First-principles data

hexagonal Ca₆Ag₆SbAsP₄ (space group P6̄, No. 174) was studied in HSE06 (remark: doubtful: it includes the strain energy of another functional's geometry), where its excess enthalpy over a mechanical mixture of P6̄2m Ca₃Ag₃AsP₂ and P6̄2m Ca₃Ag₃SbP₂ equals 4.998 meV/atom.